| Compound | Case | Functional | Remark | Energy of reaction of ½F2 with the oxygen vacancy of charge 0 to give a filled site of charge +1 (Fermi level at the bottom of the conduction band, negative if energetically favourable) [eV] | Energy of reaction of ½F2 with the oxygen vacancy of charge +2 to give a filled site of charge +1 (Fermi level at the bottom of the conduction band, negative if energetically favourable) [eV] |
|---|---|---|---|---|---|
| F on O's site in amorphous InGaZnO4 of low density (5.53 g/cm³) | at an O site originally bonded to Ga at 1.90 Å, Zn at 2.02 Å, In at 2.11 Å, Zn at 2.12 Å | HISS | a learned potential made the glass; not checked against measurements; one site in one model | -4.32 | -4.56 |